When a surface Hf atom (bonded to 6 O, and to F of the adsorbate; 1.2 Å below the adsorbate-free surface's top heavy atom) beside intact adsorbed hexafluoroacetylacetone (enol) on HfO2(001) (monoclinic, hydroxylated, bridging OH at 7.6 nm⁻²) (coverage 0.95 per nm²) is calculated with r²SCAN on r²SCAN+rVV10 geometries (remark: at best metastable, as a reacted form is lower), the Bader atomic charge q(Hf) in the electronic ground state is 2.65 e and the Bader charge on core-ionised Hf, counting the hole's positive charge is 2.80 e.